First-principles data

wurtzite aluminum nitride, sodium substitutional on aluminum, charge -1, spin 1/2, about Cs symmetry, nucleus: Al with 4 N at 1.81 to 1.91 Å, 5.12 Å from the atom with the most spin, mean of 2 alike by r2SCAN on HSE06 geometries (remark: the isotropic part lacks core polarization) → a_iso(²⁷Al) -2.08 MHz, ²⁷Al dipolar hyperfine coupling b (A_∥ = a_iso + 2b) 0.38 MHz